Task: estimate the rev-vdW-DF2 result for CO₂ on O-precovered Rh(211) (7.5 O/nm²) (slab area 1.07 × 10⁻¹⁴ cm² per cell).
Answer: r(O–C) within the adsorbate 1.17 angstrom